First-principles data

hybrid DFT (HSE06) predicts that Os replacing Hf (OsHf) in monoclinic HfO2 (lowest formation energy configuration for each q) (remark: the supercell may bias an open shell's anisotropy; not checked against measurements) has a slope of the formation energy with tensile biaxial strain in the (001) plane (charge 0) of 93 meV/% and a slope of the formation energy with tensile strain under uniaxial stress along [100] (charge 0) of 6 meV/%.